First-principles data

We ran DFT-r2SCAN on the point defect C_i in trigonal Ta2N (P-31m) (another low-energy site, C takes the site of one N and kicks it out, C with 6 Ta neighbors and 0.04 Å from the nearest ideal N site, host N off-lattice) and found that its Bader charge of C is -2.02 e and its Bader volume of C is 10.6 Å³. When the point defect Ge_Al in rhombohedral LaAlO3 (R-3c) is calculated with DFT-HSE06 (remark: a lower state may be missing; a charge may not be stable; a further charge may be stable; this method missed its lab check), the highest stable charge is 1 e and the lowest stable charge is -1 e. When F_i migration in cubic CoSi2 (Fm-3m) (at 1 bar F2, assuming a dilute solution and no compound formation) is calculated with RPBE + harmonic transition-state theory on rescaled r2SCAN geometries and vibrations (remark: not checked against measurements; reaching this path from the most stable site may cost more; beyond the dilute limit, so only a formal value), the log10 of the permeability in atoms/(m s) (100 °C) is 3.0, the log10 of the permeability in atoms/(m s) (400 °C) is 9.9 and the log10 of the permeability in atoms/(m s) (800 °C) is 13.2. When the reactant complex of the gas-phase protolysis Rh(EtCp)(CO)2 + HCOOH → Rh(HCOO)(CO)2 + EtCpH (singlet; EtCpH: 1-ethylcyclopentadiene) is calculated with r2SCAN-D4//ωB97X-D3(BJ) (remark: not checked against measurements), the enthalpy at 298 K relative to the separated reactants is -32.0 kJ/mol.